{"formula": "Ti(NMe2)4 adsorbed on bare θ-TaN(0001), ending in Ta", "case": "coverage 1.12 per nm², intact", "xc": "r²SCAN+rVV10", "remark": "the program warned about an electronic state; the surface is metastable, as it has a lower form; at best metastable, as a reacted form is lower in r2SCAN+rVV10", "deformation energy of the surface [eV]": 0.30, "deformation energy of the adsorbate [eV]": 1.94, "interaction energy of the deformed adsorbate and surface [eV]": -5.99, "nonlocal dispersion term of the adsorption energy [eV]": -1.38}